Calculated properties

Q: What does DFT (PBEsol) give for rhombohedral In4P3As [R-3m] (-1.6% biaxial strain in the (10-10) plane)?
A: The strain normal to the (10-10) plane is 1.517 %.

Q: What does DFT (PBEsol) give for rhombohedral HfTiC (hafnium titanium carbide) [R3m] (+0.5% biaxial strain in the (10-10) plane)?
A: The strain normal to the (10-10) plane is -0.270 %.

Task: estimate the DFT (LDA) result for rhombohedral In3Ga2Al2P7 (indium gallium aluminum phosphide) [R3m] (+2.4% biaxial strain in the (10-10) plane).
Answer: strain normal to the (10-10) plane -1.640 %

Task: estimate the DFT (PBE) result for Zr4C3N [R-3m] (+1.6% biaxial strain in the (10-10) plane).
Answer: strain normal to the (10-10) plane -0.790 %

Task: estimate the DFT (PBEsol) result for rhombohedral InAlPAs [R3m] (-2% biaxial strain in the (10-10) plane).
Answer: strain normal to the (10-10) plane 1.546 %

Q: What does DFT (LDA) give for rhombohedral Li2ClI [R-3m] (-3.6% biaxial strain in the (10-10) plane)?
A: The strain normal to the (10-10) plane is 2.920 %.

Q: What does DFT (PBEsol) give for rhombohedral YSc4N5 (yttrium scandium nitride) [R-3m] (+1.6% biaxial strain in the (10-10) plane)?
A: The strain normal to the (10-10) plane is -0.770 %.

Task: estimate the DFT (PBE) result for rhombohedral BaMgC2O6 [R-3m] (+1.5% biaxial strain in the (10-10) plane).
Answer: strain normal to the (10-10) plane -0.849 %

Task: estimate the DFT (PBEsol) result for rhombohedral Cs4HfSnCl12 (cesium hafnium tin chloride) [R-3m] (+3% biaxial strain in the (10-10) plane).
Answer: strain normal to the (10-10) plane -1.913 %

Q: What does DFT (PBEsol) give for Ti2NbVN4 [R3m] (-3% biaxial strain in the (10-10) plane)?
A: The strain normal to the (10-10) plane is 2.623 %.

Task: estimate the DFT (PBEsol) result for rhombohedral Cd2AsI [R-3m] (-1% biaxial strain in the (10-10) plane).
Answer: strain normal to the (10-10) plane 0.986 %

Q: What does DFT (PBEsol) give for Ti3Nb2N5 [R-3m] (-0.8% biaxial strain in the (10-10) plane)?
A: The strain normal to the (10-10) plane is 0.675 %.